harmonic transition-state theory on r²SCAN+rVV10//rev-vdW-DF2 run on reaction (CH3)2NNH2* → N(CH3)2* + NH2* on Rh(111) precovered with 1.9 (MeCp) per nm², in-plane cell area 1.57 nm² (remark: the same calculation in rev-vdW-DF2 missed its lab check on clean surfaces' barriers; any barrier to entering the layer is left out; the slab's lower magnetic state isn't used; may be too fast, as any rise to the separated fragments isn't counted) finished: log10(reaction probability per collision from the gas) at 300 °C, site blocking by the layer ignored = 0.0
harmonic transition-state theory on RPBE//rev-vdW-DF2 run on decomposition of adsorbed Ru(acac)3 to adsorbed Ru(acac)2 and adsorbed acetylacetonate on the ruthenium (10-15) surface precovered with 5.9 oxygen atoms per square nanometer, 1.69 nm² cell, acac: acetylacetonate (remark: the layer rearranges into a higher form than its reference, and a lower one may exist; the search may have missed a lower arrangement of the layer; may be too fast, as any rise to the separated fragments isn't counted) finished: log10(reaction probability per collision from the gas) at 300 °C, site blocking by the layer ignored = -28.4